Simulation summary

With rev-vdW-DF2, we obtain for the band of the Si-O stretch of OH bonded to Ru and Si (one mode per cell) at the reacting site before the step O-Ru(EtCp)* + N2H4 → O-Ru(NHNH2)* + EtCpH (earlier: Ru(EtCp)(dmpd) binds at O-H and loses dmpd as Hdmpd; dmpd = 2,4-dimethylpentadienyl) on α-cristobalite SiO2(101) with 4.9 single silanols per nm² (1.6 nm² cell) a d_avg of the bonds involved in the stretching mode of 1.673 Å.